Simulation summary

Task: estimate the HSE06 on r²SCAN geometries result for Cu on Ge's site at the 90° Shockley partial in Ge in Fd-3m (Burgers vector 1/6⟨112⟩, line along ⟨110⟩, glide plane (111), core structure: glide set, with the double-period reconstruction, one defect per 16.1 Å of line) (remark: not checked against measurements; an electronic state is unsure).
Answer: most stable charge state (at the core, Fermi level at mid-gap) -1 e, most stable charge state (in the bulk, Fermi level at mid-gap) -2 e, transition level above the bulk valence band (+1/0, in the bulk) 0.02 eV, transition level above the bulk valence band (0/-1, in the bulk) 0.10 eV, transition level above the bulk valence band (-1/-2, in the bulk) 0.36 eV and transition level above the bulk valence band (-2/-3, in the bulk) 0.55 eV

Q: What does r2SCAN give for Li_i in amorphous SrTiO₃ (Fermi level at mid-gap) (remark: not checked against measurements; a learned potential made the glass)?
A: The most stable charge state is 1 e.

Q: What does PBEsol on r²SCAN geometries give for Sb_i in CDO (SiCOH), CH3/Si = 2/3 (Fermi level at mid-gap) (remark: not checked against measurements; the glass is a bond-switching model)?
A: The most stable charge state is 0.00 e.

Task: estimate the DD-PBE0 on r²SCAN geometries result for one Li interstitial in organosilicate glass (SiCOH) with one CH3 per Si (Fermi level at mid-gap) (remark: not checked against measurements; the glass is a bond-switching model).
Answer: most stable charge state 1 e

Task: estimate the DD-PBE0 on r²SCAN geometries result for an extra Li atom in hydrogenated amorphous silicon, with 10% H (Fermi level at mid-gap) (remark: not checked against measurements; a learned potential made the glass).
Answer: most stable charge state 1 e

Q: What does r²SCAN+rVV10 on r²SCAN geometries give for Mo_i in amorphous HfSiO₄ (Fermi level at mid-gap) (remark: not checked against measurements; a learned potential made the glass; a higher charge may be more stable)?
A: The most stable charge state is 2 e.

Task: estimate the PBEsol on r²SCAN geometries result for Ga_i in amorphous Si₂N₂O (Fermi level at mid-gap) (remark: not checked against measurements; a learned potential made the glass; the guest binds to a flaw of the glass in some cells).
Answer: most stable charge state 1 e

Q: What does DD-PBE0 on r²SCAN geometries give for Sr_i in amorphous SiO₂ (Fermi level at mid-gap) (remark: not checked against measurements; a learned potential made the glass)?
A: The most stable charge state is 2 e.

Task: estimate the DD-PBE0 on r²SCAN geometries result for an extra gallium atom in CH₂-bridged organosilicate glass (SiCOH) with a CH₂ bridge fraction of 0.25 (Fermi level at mid-gap) (remark: not checked against measurements; the glass is a bond-switching model).
Answer: most stable charge state 1 e

Q: What does HSE06 on r²SCAN geometries give for an extra Cu atom in amorphous Y2O3 (Fermi level at mid-gap) (remark: not checked against measurements; a learned potential made the glass)?
A: The most stable charge state is 1 e.

Task: estimate the HSE06 on r²SCAN geometries result for interstitial chromium atom at a 30° Shockley partial dislocation in Si in Fd3̄m (Burgers vector 1/6⟨112⟩, line along ⟨110⟩, glide plane (111), core structure: glide set, with its core atoms paired along the line, one defect per 15.4 Å of line) (remark: not checked against measurements).
Answer: most stable charge state (at the core, Fermi level at mid-gap) 1 e and most stable charge state (in the bulk, Fermi level at mid-gap) 1 e

Q: What does r2SCAN give for an extra Sb atom in amorphous SiO2 (Fermi level at mid-gap) (remark: not checked against measurements; a learned potential made the glass)?
A: The most stable charge state is 0.00 e.